Computed values

| Formula | Symmetry | Functional | Remark | Energy of mixing from PtS and PtSe in the P42/mmc structure [meV/atom] |
|---|---|---|---|---|
| ordered PtSe<sub>0.25</sub>S<sub>0.75</sub> | No. 121 | PBEsol | doubtful: the cell and its end members may not have kept one structure | 16.50 |